Computed values

crystal	space group	method	remark	structural energy difference relative to the P$\bar{6}$2m form [meV atom⁻¹]
LiNi$_5$	Cmmm	MS0	doubtful: it includes the strain energy of another functional's geometry	-36.93
YNiIn	Pnma	DFT (LDA)	doubtful: it includes the strain energy of another functional's geometry	25.70
AgZn$_5$	F$\bar{4}$3m	DFT-PBEsol	doubtful	76.91
ScAuSn	P6$_3$/mmc	HSEsol	doubtful: it includes the strain energy of another functional's geometry	66.47